Calculated properties

amorphous In-Ga-Zn-O (In:Ga:Zn = 2:3:1), O atom (bonded to 2 In and 1 Ga at 1.88 to 2.16 Å), quenched structure 4, no defects by LAK on r²SCAN geometries (remark: such values missed their lab check; a learned potential made the glass) => ¹⁷O quadrupole coupling C_Q (eQV_zz/h) 4.98 MHz
NbAl3 (I4/mmm), Ge on Nb's site, rich limits set by the pure elements or spontaneous vacancies, ignoring other compounds by optB86b-vdW on r²SCAN geometries (remark: not checked against measurements) => defect formation energy of dissolved Ge, Nb-rich chemical potentials, bulk Ge reference 3.75 eV, defect formation energy of dissolved Ge, Al-rich chemical potentials, bulk Ge reference 2.07 eV
pristine W(110), one impact of a neutral 50 eV Ar atom, incident perpendicular to a 0 K slab, targeted 0.1 Å from the middle of the widest opening between the top atoms, undeflected path passing 1.57 Å from one top W atom and 1.73 Å from another, depths positive below and negative above the uppermost host atom by r²SCAN molecular dynamics (remark: one trajectory, not a mean) => slab kinetic energy at 0.8 fs 0.00 eV, slab kinetic energy at 5 fs 0.00 eV, slab kinetic energy at 9.2 fs 0.00 eV, slab kinetic energy at 13.4 fs 0.00 eV, slab kinetic energy at 17.8 fs 0.02 eV, slab kinetic energy at 22.4 fs 0.39 eV
amorphous Ga-Zn oxide (Ga:Zn = 2:1), O atom (bonded to 2 Ga and 1 Zn; 3.64 Å from the defect) at interstitial H (charge -1; as a hydroxyl; nearest metals Zn at 2.3 Å, Ga at 2.4 Å, Zn at 2.9 Å, Ga at 2.9 Å and Ga at 3.1 Å) by LAK on r²SCAN geometries (remark: such values missed their lab check; a learned potential made the glass; metals trap two of the electrons; includes a lasting rearrangement of the glass) => ¹⁷O quadrupole coupling C_Q (eQV_zz/h) 5.03 MHz
thermal ALD of Cu on Cu(111) from Cu(hfac)(cod), then CH3CH2I, then H2, doses: 10 Pa for 2 s then 100 Pa for 10 s then 100 Pa for 10 s, with 5 s purges, cod: 1,5-cyclooctadiene, hfac: hexafluoroacetylacetonate by a mean-field microkinetic model on r²SCAN+rVV10//rev-vdW-DF2 (worse than guessing on published processes) (remark: this model missed its lab check; the precursor already loosens a ligand as it lands; the model has no sink for the precursor's carbon, so any that stays limits growth; the window has gaps; near this end, growth that counts as self-limited may still rise with the dose) => lowest deposition temperature within the ALD window, scanned from 50 to 400 °C 125 °C
one O atom on free-standing monolayer h-BN with a four-atom hole (one B and its three neighbours), where it lands by HSE06-D3(BJ) on r²SCAN+rVV10 geometries => calculated E_g at Γ (68-atom periodic sheet) 4.90 eV
Be interstitial in hydrogenated amorphous silicon nitride (a-SiN:H, 20 at.% H), ensemble mean over amorphous models, lowest-energy site in each by r²SCAN+rVV10 on r²SCAN geometries (remark: not checked against measurements; the glass is a bond-switching model; the guest binds to a flaw of the glass in some cells) => ε(2+/0) − E_v 1.02 eV
Al4Sb3As (P-43m), I on As's site, an ordered alloy by r²SCAN+rVV10 with HSE06 band edges (remark: a charge may not be stable; such peaks were too low in GaN) => peak photon energy emitted if hole capture by the +1 charge state is radiative 0.58 eV
Pb substituting for Al at the Σ9 (221)[1-10] symmetric tilt grain boundary in fcc Al, GB coverage of one Pb atom per 0.48 nm², uniaxial strain along the GB normal at 0 K with no lateral strain, 80-site bicrystal supercell, shortest dimension 5.6 Å, 14 Å between GBs, zero strain at the solute-free bicrystal length, positive in tension by DFT (r2SCAN) (remark: not fully relaxed; a rearranged structure's, as it has already given way in part) => σ_nn(ε = 21%) 3.5 GPa
aqueous [Sc(H2PO4)2(H2O)4]⁺ ion, octahedral, singlet, ligand bound by 2 phosphoryl O, protonated at phosphoryl O ×4; ligand, in any protonation state: phosphate by B3LYP-D4/C-PCM with 12 explicit outer waters => average Sc–O(phosphoryl) bond length 2.031 Å, average Sc–O_w bond distance 2.165 Å, count of donated hydrogen bonds to outer-sphere water 10, count of accepted hydrogen bonds from outer-sphere water 5
amorphous In-Ga-Zn oxide (In:Ga:Zn = 3:1:1), O atom (neighbours Zn at 1.90 Å (which has 4 O), In at 2.09 Å (3 O), In at 2.19 Å (6 O); 3.41 Å from the defect) at an O vacancy with one H 3.6 Å away (charge -1; as H on metal; the missing O was bonded to 3 In; the metals nearest to the vacant site are Ga at 1.7 Å, In at 1.7 Å, In at 2.3 Å, In at 3.1 Å and In at 3.1 Å) by LAK ΔSCF on r²SCAN geometries (remark: not checked against measurements; a learned potential made the glass; it may ionize in a larger cell; metals trap two of the electrons, and in HSE06 such forms are almost never as stable as charge +1; without the cell's charged background, about 0.2 eV higher per unit of positive charge) => O 1s XPS binding energy shift vs. the mean over O atoms in the defect-free film -0.76 eV
Ge(111)-H surface, reaction GaCl3(g) + H* → GaCl2* + HCl(g) (exchange with a surface group; the two bonds swap partners) at a surface Ge atom, surface supercell of 1.25 nm² by r²SCAN+rVV10 => ZPE shift of the forward reaction barrier, from the adsorbed state -0.08 eV, ZPE(TS) − ZPE(separated reactants) -0.08 eV, ZPE contribution to the adsorption energy of the precursor state before reaction 0.00 eV, ΔE_ZPE of the overall reaction, from separated reactants to separated products -0.03 eV
TiB2 (titanium diboride) (P6/mmm, no. 191), C_i migration, along the fastest axis, parallel to the (001) plane, CH4 and H2 partial pressures of 1 bar each, dilute-solution approximation, compound formation neglected by r²SCAN + harmonic transition-state theory (remark: not checked against measurements; one hop wasn't confirmed by a DFT saddle, so a barrier may be higher; reaching this path from the most stable site may cost more) => log₁₀ of the permeability Φ (atoms m⁻¹ s⁻¹) at 100 °C -71.9, log₁₀ of the permeability Φ (atoms m⁻¹ s⁻¹) at 400 °C -27.8, log₁₀ of the permeability Φ (atoms m⁻¹ s⁻¹) at 800 °C -7.1
(0001)-oriented beta-Si3N4 with surface concentrations of 6.0 NH2/nm2 and 6.0 NH/nm2, reaction N-SiH(NH2)(NMe2)* + NH3 → N-SiH(NH2)2* + HNMe2 (co-reactant's ligand exchange; following N-H* + SiH(NMe2)3 → N-SiH(NMe2)2* + HNMe2 and then N-SiH(NMe2)2* + NH3 → N-SiH(NH2)(NMe2)* + HNMe2; the grafted Si is bonded to one NH of the surface), simulation cell of area 1.50 nm² by HSE06-D3(BJ)//r²SCAN+rVV10 with a CCSD(T) cluster correction (remark: r2SCAN+rVV10 missed its lab check on barriers) => activation energy from the adsorbed state 1.53 eV, transition-state energy relative to the separated reactants 1.20 eV, reverse activation energy relative to the adsorbed products 1.40 eV
amorphous MgSiO3, reaction Si-O + H2 → Si-H + H-O of one molecule with one Si-O bond, at one 1.62 Å bond picked for a low product, with the attacked Si bonded to 4 O, and the leaving O to 1 Si and 2 Mg at angles of 91° and 170° to the bond by PBE0-D3(BJ) on r²SCAN+rVV10 geometries (remark: barely checked against measurements; a learned potential made the glass; other bonds change too; probably about 0.2 eV too low, to judge by coupled cluster on molecules; the search is unsure in glasses with a metal) => transition state energy E_TS (referenced to the free gas and pristine glass) 2.52 eV
fluorine-terminated m-HfO2(-111) with a F surface density of 18.3 nm⁻², ligand transfer F* + SiCl(CH3)3 → Cl* + SiF(CH3)3, which hands Cl to a top Hf atom (originally bonded to 5 F and 3 O), cell area 1.31 nm² by HSE06-D3(BJ)//r²SCAN+rVV10 (remark: not checked against measurements; the starting site has a lower form; the surface is metastable, as it has a lower form) => reactant adsorption energy before reaction (negative means binding) -0.74 eV, ΔE_r between separated reactants and separated products, surface in its lowest-lying structure found -0.02 eV